* Ag2MgGeS4 (Pmn21): r2SCAN (remark: signs depend on the cell's orientation) piezoelectric strain constant d15 -9.2 pC/N, piezoelectric strain constant d24 -15.1 pC/N, piezoelectric strain constant d31 -2.8 pC/N, piezoelectric strain constant d32 -5.2 pC/N, piezoelectric strain constant d33 7.5 pC/N